First-principles data

The (10-10) surface plane of SrCa2F6 (P-3m1, No. 164) (t_film = 10.2 Å) was studied in PBEsol, where its surface energy equals 0.72 J/m2.